Crystal  System  Theory  Remark  Surface reaction energy ΔE, each adsorbate in its own cell [eV]
SiH₃N(CH₃)₂* dissociation into N(CH₃)₂* and SiH₃* on Mo(110)  -  r2SCAN+rVV10//rev-vdW-DF2  not checked against measurements  -0.21
reaction Ru(CH2CHCHCH2)(PhEt)* → Ru(CH2CHCHCH2)* + PhEt* on Ru(0001)  PhEt: ethylbenzene  optB88-vdW//rev-vdW-DF2  this method puts whole depositions too far uphill  -0.91